{"compound": "gas-phase dissociation MoCl5(SH)⁺ (rearranged) → MoCl5 + SH⁺", "method": "ωB97M-V//ωB97X-D3(BJ)", "remark": "not checked against measurements", "dissociation energy at 0 K [eV]": 3.29}
{"compound": "TiC", "space_group": "Fm-3m", "system": "slip by 1/2[1-10] on (110), under 2% tensile biaxial strain in the plane", "method": "RPBE on r²SCAN geometries", "remark": "not checked against measurements", "unstable stacking fault energy (relaxed only along the normal) [mJ/m²]": 1985}
{"compound": "a-In-Zn-O (cation ratio In:Zn = 1:1)", "system": "Zn atom (with a share of the trapped electrons; neighbours O at 1.98, 2.06 and 2.10 Å; nearest metal Zn at 2.62 Å; 4.12 Å from the defect) at interstitial H (charge -1; as a hydroxyl; nearest metals Zn at 2.0 Å, In at 2.4 Å, In at 2.7 Å, In at 2.7 Å and In at 3.0 Å)", "method": "r2SCAN", "remark": "such values missed their lab check; a learned potential made the glass; metals trap two of the electrons, and in HSE06 such forms are almost never as stable as charge +1", "quadrupole coupling C_Q of ⁶⁷Zn [MHz]": -18.2, "field-gradient asymmetry η": 0.16}
{"compound": "cubic diamond (C)", "system": "Cl interstitial (Clᵢ), at the lowest point of the migration energy curve", "method": "PBEsol", "remark": "the same calculation in r2SCAN missed its lab check", "relaxation volume (charge -1, Fermi level at the valence band top) [Å³]": 18.1, "relaxation volume (charge -1, Fermi level at the conduction band bottom) [Å³]": 17.3}
{"compound": "beta-Si₃N₄", "system": "N self-interstitial (Nᵢ), charge 0, C1 but nearly Cs symmetry, local vibrational mode: the highest of 2, mainly a stretch of N-N", "method": "HSE06 at r²SCAN's lattice", "harmonic wavenumber [cm-1]": 1600}
{"compound": "amorphous oxide with a metal composition of In:Ga:Zn = 3:1:1", "system": "O atom (neighbours Ga at 1.85 Å (which has 4 O), Ga at 1.88 Å (4 O), Zn at 1.93 Å (4 O); 2.44 Å from the defect) at interstitial H (charge -1; as H on metal; nearest metals In at 1.8 Å, Ga at 1.8 Å, In at 3.1 Å, Ga at 3.1 Å and In at 3.4 Å)", "method": "LAK on r²SCAN geometries", "remark": "such values missed their lab check; a learned potential made the glass; usually not the lowest form at this charge", "quadrupole coupling C_Q of ¹⁷O [MHz]": 4.59, "field-gradient asymmetry η": 0.01}
{"compound": "peroxide O-O dimer (self-trapped holes, defect charge +2) in amorphous In-Ga-O (1:5 In:Ga)", "system": "in a few-Å radius around an O site at the VB edge, original nearest neighbors Ga 1.86 Å, In 2.03 Å, In 2.13 Å", "method": "r2SCAN", "remark": "a learned potential made the glass; not checked against measurements, and a related check on crystals missed; a single hole may be bound too weakly; one site in one model", "effective correlation energy U [eV]": -0.39}
{"compound": "amorphous SiO₂ with 4.1 OH per 100 Å² of surface", "system": "RuO4 adsorbed on a full inhibitor layer of butylphosphonic acid (bound by BuPO3H2 + OH* → PC4H10O3* + H2O; 3.4 per nm²), surface cell area 1.45 nm²", "method": "r²SCAN+rVV10", "remark": "one patch of a glass that a learned potential made; the slab has a lower form", "shortest distance from the molecule's Ru to an inhibitor's O [Å]": 3.07, "height of the precursor's Ru above the undisturbed layer's top heavy atom [Å]": -2.6, "net Bader charge of the adsorbed molecule [e]": -0.04}